Computed values

r2SCAN predicts that Li10Au3Ge3Te2 (R3m) (wavelength: 633, thickness: 10) has a red-green coordinate a* minus yellow-blue coordinate b* of 0.0.